DFT results

Al$_{0.67}$Sc$_{0.33}$N with dual cation substitution by Ca (4.17%) and Hf (4.17%) in the layered-hexagonal (h-BN-type) phase, layers held planar, stress-free, one quasi-random Al28Sc16Hf2Ca2N48 cell by DFT (LDA) (remark: not checked against measurements) => relative energy with respect to the wurtzite phase 17.6 meV per formula unit
rock salt Zn0.67Mg0.33O with La on 4.17% of the cation sites and compensating vacancies on 2.08% of the cation sites, stress-free, one quasi-random Zn29Mg16La2O48 cell by DFT-PBEsol (remark: the same calculation in r2SCAN+rVV10 missed its lab check) => relative energy with respect to the wurtzite phase 77.1 meV per formula unit
zinc blende ZnO with Li on 16.7% of the cation sites and Y on 16.7% of the cation sites, stress-free, one quasi-random Zn32Li8Y8O48 cell by DFT-PBEsol (remark: not checked against measurements) => relative energy with respect to the wurtzite phase 35.2 meV per formula unit
rock salt Al0.67Sc0.33N with As on 8.33% of the anion sites, stress-free, one quasi-random Al32Sc16N44As4 cell by r²SCAN+rVV10 (remark: this method missed its lab check) => relative energy with respect to the wurtzite phase 242.5 meV per formula unit